ilmenite-type manganese metastannate / Boltzmann equation in r²SCAN+U / share of the lattice thermal conductivity that is tunnelling between modes at 300 K by the Boltzmann equation in r2SCAN+U 3.60 % / mean width of the phonons, as a share of their frequency, at 300 K by the Boltzmann equation in r2SCAN+U 1.91 %
FeZrSbO6 (P312, trigonal) / Boltzmann equation in r²SCAN+U / share of the lattice thermal conductivity that is tunnelling between modes at 300 K by the Boltzmann equation in r2SCAN+U 2.30 % / mean width of the phonons, as a share of their frequency, at 300 K by the Boltzmann equation in r2SCAN+U 1.34 %
Ca2MoO4 (Pbca, orthorhombic) / Boltzmann equation in r²SCAN+U / share of the lattice thermal conductivity that is tunnelling between modes at 300 K by the Boltzmann equation in r2SCAN+U 10.89 % / mean width of the phonons, as a share of their frequency, in r2SCAN+U at 300 K 2.0 %
Bi2NiO6 (P42/mnm) / Boltzmann equation in r²SCAN+U / share of the lattice thermal conductivity that is tunnelling between modes at 300 K by the Boltzmann equation in r2SCAN+U 2.53 % / mean width of the phonons, as a share of their frequency, at 300 K by the Boltzmann equation in r2SCAN+U 1.33 %